At the RPBE ΔSCF on r2SCAN+rVV10 geometries level, a surface W atom (bonded to 10 W, and to 2 O and Ru of the adsorbate; 0.1 Å above the adsorbate-free surface's top heavy atom) beside reacted RuO4 (split into Ru (on W) and 4 × O (on W)) on W(110) (clean surface) (adsorption density 0.88 nm⁻²) (remark: its lab check passed, but had no case like this; other products may be lower) shows a binding energy of the W 4f7/2 photoemission line (zero at the Fermi level, calibrated using one measured line) of 31.84 eV and a W 4f7/2 chemical shift referenced to the substrate's own W 4f7/2 line of 0.45 eV.